1. bare ruthenium(0001), full inhibitor layer of methanesulfonic acid (bound by MeSO3H → CH3SO3* + ½ H2), 1.57 nm² cell, 5.7 molecules per nm²: r²SCAN+rVV10 mean O–Ru bond distance between adsorbate and surface 2.18 Å, average total Bader charge of the largest chemisorbed fragment of a molecule -0.63 e, change in the surface-normal dipole moment per cell compared with the uninhibited surface, positive if its positive end is on the vacuum side 2.06 e Å